Simulation summary

With HSE06, we obtain for a Si vacancy near the interface of HfO2 on Si(001) (8.5 Å into the Si from interface 2, the lower (001) face of Si against HfO2, at a site bonded to 4 Si, Fermi level at the VBM of Si, against Si) (remark: one site in one model; not checked against measurements) a formation energy (charge 0) of 3.98 eV and a formation energy (charge -1) of 4.76 eV.

Calculations on Hf(CH3O)(MeCp)2 adsorbed on Si-terminated HfSi(210) (axes b < c < a) with r²SCAN+rVV10//rev-vdW-DF2 (remark: the same calculation in rev-vdW-DF2 missed its lab check) yield a formation energy (against Hf(s), CH4(g), H2O(g) and H2(g)) of 9.93 eV.